1. Sr6STeSe4 (C2/m): SOGGA11 ε$_{∞}$ (isotropic average) 5.354, directionally averaged long-wavelength refractive index 2.314
2. Cr$_{3}$Rb$_{3}$Se$_{2}$S$_{4}$ (P1): revTPSS (remark: doubtful: it includes the strain energy of another functional's geometry) energy relative to the composition-weighted average of RbCrSe$_{2}$ and RbCrS$_{2}$ in their R3m forms 8.456 meV/atom
3. GaZr$_{2}$N (P6$_{3}$/mmc): DFT (PBEsol) bulk resistivity at room temperature 25.3 μΩ-cm
4. PbGa$_{2}$Mg$_{4}$Ba (P4/mmm): vdW-DF3-opt1 average volume per atom 25.6 Å3/atom